Computed values

Q: What does RPBE ΔSCF on r2SCAN+rVV10 geometries give for a surface Ir atom (bonded to 9 Ir, and to Cl of the adsorbate; 0.1 Å above the adsorbate-free surface's top heavy atom; one of 2 alike) beside intact adsorbed TaCl5 on bare Ir(111) (coverage 0.98 per nm²) (remark: its lab check passed, but had no case like this)?
A: The iridium 4f7/2 electron binding energy below the Fermi level after calibration against a single experimental peak is 60.60 eV and the XPS chemical shift of Ir 4f7/2 from the substrate component is -0.20 eV.